thenardite (Na2SO4) (Fddd); PBE+D3(BJ) (remark: doubtful); hole mass (harmonic mean over directions): 4.079 m_e
Sn2CaBaO6 (#44); GGA-PBE (remark: doubtful); hole mass (harmonic mean over directions): 2.250 m_e
cubic perovskite KGeI3; WC; hole mass (harmonic mean over directions): 0.037 m_e
GaIn2P3 (#156), uniaxial strain ε = -0.75% along [0001]; GGA-PBEsol; hole mass (harmonic mean over directions): 0.148 m_e; energy relative to the unstrained cell: 0.506 meV/atom; uniaxial stress, positive in tension: -0.915 GPa
In4GaAl3N8 (Cm); DFT-LDA; hole mass (harmonic mean over directions): 0.381 m_e
AlGaN2 (#8); r2SCAN meta-GGA; hole mass (harmonic mean over directions): 0.630 m_e
GaNaO2 (#166); GGA-PBEsol (remark: doubtful); hole mass (harmonic mean over directions): 1.329 m_e
Ti2PbBaO6 (#25), +1.6% equibiaxial strain in (010), other strain components zero; GGA-PBE (remark: doubtful: it relaxed to a cell whose proportions differ from the given one's by over 8%); hole mass (harmonic mean over directions): 1.450 m_e; energy relative to the unstrained cell: 2.928 meV/atom; mean in-plane stress, positive in tension: 2.314 GPa
MgGeO3 (#12), +2% equibiaxial strain in (001), other strain components zero; revPBE+D3(BJ); hole mass (harmonic mean over directions): 3.073 m_e
GaIn3Se3S (#156), (0001) biaxial strain, ε = -1.5%; PBE+D4; hole mass (harmonic mean over directions): 0.234 m_e
Zn2Na2O3 (#14); GGA-PBEsol; hole mass (harmonic mean over directions): 0.638 m_e
AlTaO4 (C2/m), -1.5% uniaxial strain along [010], other dimensions held; GGA-PBE; hole mass (harmonic mean over directions): 2.815 m_e; energy relative to the unstrained cell: 3.246 meV/atom; uniaxial stress, positive in tension: -5.377 GPa
GaScSi2O7 (#5); r2SCAN meta-GGA; hole mass (harmonic mean over directions): 2.160 m_e; shear modulus (Hill average): 77.69 GPa; Young's modulus (Hill average): 203.6 GPa; Poisson's ratio (Hill average): 0.310; longitudinal speed of sound in a polycrystal: 8.466 km/s
cassiterite (SnO2), (001) biaxial strain, ε = +1.6%; GGA-PBE; hole mass (harmonic mean over directions): 1.431 m_e; energy relative to the unstrained cell: 5.053 meV/atom; mean in-plane stress, positive in tension: 3.920 GPa
Sn2GeSiO8 (#35); GGA-PBE; hole mass (harmonic mean over directions): 1.641 m_e
SnSi3O8 (P2/m); r2SCAN meta-GGA; hole mass (harmonic mean over directions): 1.336 m_e
Sn4S7Se (#160); mBJ; hole mass (harmonic mean over directions): 1.061 m_e
KLaHf2O6 (Amm2); GGA-PBEsol; hole mass (harmonic mean over directions): 1.311 m_e
SnTiCa2O6 (#123); GGA-PBE (remark: doubtful); hole mass (harmonic mean over directions): 1.157 m_e
tetragonal ZrSrO3 (#140), uniaxial strain ε = +0.8% along [001]; GGA-PBE; hole mass (harmonic mean over directions): 2.362 m_e; energy relative to the unstrained cell: 0.716 meV/atom; uniaxial stress, positive in tension: 2.181 GPa
Al3AsSb2 (#156); r2SCAN meta-GGA; hole mass (harmonic mean over directions): 0.206 m_e
In2GeSiO7 (#8), uniaxial strain ε = +0.75% along [100]; GGA-PBEsol (remark: doubtful); hole mass (harmonic mean over directions): 2.314 m_e
AlGaP2 (#156), uniaxial strain ε = +0.75% along [11-20]; optB88-vdW; hole mass (harmonic mean over directions): 0.302 m_e
In4Se3S (#164), ordering with P-3m1 symmetry, 17% of pairs unlike; PBEsol+D3(BJ); hole mass (harmonic mean over directions): 0.141 m_e